First-principles data

| Compound | Symmetry | Theory | Remark | Formation energy per atom [eV/atom] |
|---|---|---|---|---|
| Sr3ZnIn2 | P4/mmm, no. 123 | SG4 | - | -0.31 |
| Rb2AuAgTe2 | C2/m | r2SCAN+D4 | doubtful: it includes the strain energy of another functional's geometry | -0.71 |
| SrCaNCl | R-3m, no. 166 | PET-OMAD-S+D3(BJ) (machine-learned potential) | - | -1.75 |
| ordered Cd0.5Hg0.25Zn0.25Te | P3m1, no. 156 | r2SCAN+D3(BJ) | doubtful: it includes the strain energy of another functional's geometry | -0.42 |
| ordered HgS0.25Se0.25Te0.5 | I-42m, no. 121 | BEEF-vdW | - | -0.04 |
| BaAu2P4 | I4/mmm, no. 139 | GGA-PBEsol | - | -0.42 |
| YLuCuO2 | I4mm, no. 107 | optPBE-vdW | - | -2.50 |
| TaW2Ti | C2/m | GGA-PBEsol | - | -0.04 |
| CoPt7 | Fm-3m | HSE06 hybrid DFT | doubtful | -0.25 |
| Ta5MoCN5 | P3m1, no. 156 | DFT-LDA | doubtful: it includes the strain energy of another functional's geometry | -1.22 |
| ordered Ga0.25In0.75As | P2/m, no. 10 | r2SCAN+rVV10 | - | -0.07 |
| Cs4Na4Po3Te | I4mm | r2SCAN meta-GGA | - | -1.14 |